| crystal | case | theory | remark | result |
|---|---|---|---|---|
| gas-phase reaction Se(NEtMe)2 + H2O → Se(NEtMe)(OH) + HNEtMe | - | PBE0-D3(BJ) | - | imaginary frequency of the transition state (absolute value) 152 1/cm; length of the O-H bond being cleaved at the first-order saddle point 1.815 Å; length of the Se-N bond being cleaved at the first-order saddle point 2.487 Å; d<sub>TS</sub>(N-H), forming bond 1.021 Å; d<sub>TS</sub>(Se-O), forming bond 2.022 Å |
| initially bare Mo(110), after adsorbing 10.7 N per nm² | removal of one surface atom as Mo(g), 0.84 nm² cell | rev-vdW-DF2//r2SCAN+rVV10 | not checked against measurements; a rebuilt layer, which a real surface needn't reach; an upper bound | minimum removal energy over the sites sampled, any ligands coming from the surface 6.57 eV |